First-principles data

According to transition-state theory on rev-vdW-DF2//r2SCAN+rVV10, the etch step (*O)Si(OH)3 + H3PO4(g) → *OH + Si(OH)3(OPO(OH)2)(g) (H3PO4 breaking the last Si-O back bond; once the site has reacted with 2 H2O) on amorphous SiO2 with 4.1 OH per nm² (at the Si that starts bonded to O at 1.61, O at 1.61, O at 1.63 and O at 1.65 Å, whose 1.63 Å bond breaks, 1.45 nm² cell) (remark: r2SCAN+rVV10 missed its lab check on barriers; a higher saddle may lie on the way; one patch of a glass that a learned potential made; one site of one small amorphous model; the products lie above the transition state; the surface is metastable, as it has a lower form) has a log10(r/s⁻¹) for barrier crossing per vacant site from the gas at 1 Torr and 600 °C of -4.8, a log10 k (k in s⁻¹, reaction from the adsorbed state, 25 °C) of -20.2, a log10 k (k in s⁻¹, reaction from the adsorbed state, 250 °C) of -6.9 and a log10 k (k in s⁻¹, reaction from the adsorbed state, 600 °C) of 0.1.

According to transition-state theory on HSE06-D3(BJ)//r2SCAN+rVV10, the reaction SiH2Cl2(g) → SiH2Cl* + Cl* (dissociative adsorption) at the two atoms of the upper terrace's last dimer (bare Si and bare Si) on otherwise H-covered Si(001)-2×1 with rebonded SB steps (4.73 nm² cell) (remark: r2SCAN+rVV10 missed its lab check on barriers) has a log10(rate/s⁻¹) per free site from the gas at 1 Torr, 400 °C of 3.3, a log10(rate/s⁻¹) per free site from the gas at 1 Torr, 600 °C of 2.9, a log10(rate/s⁻¹) per free site from the gas at 1 Torr, 800 °C of 2.7, a log10(rate/s⁻¹) per free site from the gas at 1 Torr, 1000 °C of 2.6, a log10 of the surface reaction rate constant in s⁻¹, starting from the adsorbed state, at 400 °C of 11.1 and a log10 of the surface reaction rate constant in s⁻¹, starting from the adsorbed state, at 600 °C of 11.2.

According to transition-state theory on rev-vdW-DF2//r2SCAN+rVV10, the reaction GeH4(g) → GeH3* + H* (dissociative adsorption; GeH3 goes to the N atom and H to the Ga atom) at two bonded surface atoms (bare Ga and bare N) on bare GaN(10$\bar{1}$0) surface (slab model with a 1.32 nm² lateral cell) (remark: r2SCAN+rVV10 missed its lab check on barriers) has a log10(rate/s⁻¹) per free site from the gas at 1 Torr, 700 °C of 2.0, a log10(rate/s⁻¹) per free site from the gas at 1 Torr, 900 °C of 2.1, a log10(rate/s⁻¹) per free site from the gas at 1 Torr, 1100 °C of 2.3, a log10 of the surface reaction rate constant in s⁻¹, starting from the adsorbed state, at 700 °C of 9.4, a log10 of the surface reaction rate constant in s⁻¹, starting from the adsorbed state, at 900 °C of 9.8 and a log10 of the surface reaction rate constant in s⁻¹, starting from the adsorbed state, at 1100 °C of 10.1.

According to transition-state theory on rev-vdW-DF2//r2SCAN+rVV10, the reaction SiH4(g) + Cl* → SiH3* + HCl(g) (exchange with a surface group; the two bonds swap partners) at a surface Ge atom next to Ge on (2×1) phase of Cl-covered Si(001) (slab model with a 2.36 nm² lateral cell) (remark: not checked against measurements; other bonds change too) has a log10(rate/s⁻¹) per free site from the gas at 1 Torr, 400 °C of -7.4, a log10(rate/s⁻¹) per free site from the gas at 1 Torr, 600 °C of -4.9, a log10(rate/s⁻¹) per free site from the gas at 1 Torr, 800 °C of -3.3 and a log10(rate/s⁻¹) per free site from the gas at 1 Torr, 1000 °C of -2.2.

At the transition-state theory on HSE06-D3(BJ)//r2SCAN+rVV10 level, the reaction SnCl4(g) + H* → SnCl3* + HCl(g) (exchange with a surface group; the two bonds swap partners) at a surface Ge atom on Ge(111) surface covered with adsorbed hydrogen (slab model with a 1.25 nm² lateral cell) (remark: not checked against measurements; a lower path may exist) shows a log10(rate/s⁻¹) per free site from the gas at 1 Torr, 300 °C of -6.9, a log10(rate/s⁻¹) per free site from the gas at 1 Torr, 400 °C of -5.5, a log10(rate/s⁻¹) per free site from the gas at 1 Torr, 500 °C of -4.5, a log10 of the surface reaction rate constant in s⁻¹, starting from the adsorbed state, at 300 °C of 0.2, a log10 of the surface reaction rate constant in s⁻¹, starting from the adsorbed state, at 400 °C of 2.2 and a log10 of the surface reaction rate constant in s⁻¹, starting from the adsorbed state, at 500 °C of 3.6.

According to transition-state theory on r2SCAN+rVV10, the reaction CBr4(g) → CBr3* + Br* (dissociative adsorption; CBr3 goes to the As atom and Br to the Ga atom) at two bonded surface atoms (bare Ga and bare As) on clean GaAs(111)A-(2×2) surface (slab model with a 1.66 nm² lateral cell) (remark: this method missed its lab check on barriers) has a log10(rate/s⁻¹) per free site from the gas at 1 Torr, 400 °C of 3.8, a log10(rate/s⁻¹) per free site from the gas at 1 Torr, 550 °C of 3.5, a log10(rate/s⁻¹) per free site from the gas at 1 Torr, 700 °C of 3.3, a log10 of the surface reaction rate constant in s⁻¹, starting from the adsorbed state, at 400 °C of 11.2, a log10 of the surface reaction rate constant in s⁻¹, starting from the adsorbed state, at 550 °C of 11.5 and a log10 of the surface reaction rate constant in s⁻¹, starting from the adsorbed state, at 700 °C of 11.7.

According to transition-state theory on rev-vdW-DF2//r2SCAN+rVV10, the reaction SiHCl(g) + H* → SiH2Cl* (insertion in a surface bond) at a surface Si atom on 4H-SiC (11$\bar{2}$0) surface with all dangling bonds capped by H (slab model with a 1.07 nm² lateral cell) (remark: not checked against measurements) has a log10(rate/s⁻¹) per free site from the gas at 1 Torr, 1100 °C of 2.6, a log10(rate/s⁻¹) per free site from the gas at 1 Torr, 1350 °C of 2.5, a log10(rate/s⁻¹) per free site from the gas at 1 Torr, 1600 °C of 2.5, a log10 of the surface reaction rate constant in s⁻¹, starting from the adsorbed state, at 1100 °C of 11.0, a log10 of the surface reaction rate constant in s⁻¹, starting from the adsorbed state, at 1350 °C of 11.2 and a log10 of the surface reaction rate constant in s⁻¹, starting from the adsorbed state, at 1600 °C of 11.3.

According to transition-state theory on RPBE//r2SCAN+rVV10, the ligand transfer F* + CCl4 → Cl* + CFCl3, which hands Cl to a top Zn atom (originally bonded to 4 F and 1 O) on (10$\bar{1}$0) surface of fluorinated wurtzite-type ZnO, 11.9 F atoms/nm² (periodic surface cell, 1.34 nm² in area) (remark: r2SCAN+rVV10 missed its lab check on barriers; a higher saddle may lie on the way; the surface is metastable, as it has a lower form) has a log10(rate/s⁻¹) per free site, from the gas at 1 Torr and 150 °C of -17.4, a log10(rate/s⁻¹) per free site, from the gas at 1 Torr and 250 °C of -13.7 and a log10(rate/s⁻¹) per free site, from the gas at 1 Torr and 350 °C of -11.1.

According to transition-state theory on rev-vdW-DF2//r2SCAN+rVV10, the etch step CH3F(g) → CH3 (on 1 O) + F (on 1 Mg) (CH3F breaking its C-F bond) on pristine MgO(100) (simulation box with 1.41 nm² in-plane area) (remark: not checked against measurements) has a log10(r/s⁻¹) for barrier crossing per vacant site from the gas at 1 Torr and 25 °C of -27.2, a log10(r/s⁻¹) for barrier crossing per vacant site from the gas at 1 Torr and 250 °C of -14.4, a log10(r/s⁻¹) for barrier crossing per vacant site from the gas at 1 Torr and 600 °C of -7.4, a log10 k (k in s⁻¹, reaction from the adsorbed state, 25 °C) of -22.1, a log10 k (k in s⁻¹, reaction from the adsorbed state, 250 °C) of -7.5 and a log10 k (k in s⁻¹, reaction from the adsorbed state, 600 °C) of 0.3.